First-principles data

PBEsol+DMFT gives B20 MnSi [No. 198] (+1.5% uniaxial strain along [001]) a max. long-lived d moment (PM state) of 0.657 μ_B, a highest instantaneous on-site magnetic moment of the d electrons of 1.964 μ_B and a ratio of the quasiparticle effective mass to the band mass of 1.813.
PBEsol predicts that 2H-YCuO₂ [No. 194] has an atomic volume of 15.0 Å³ per atom.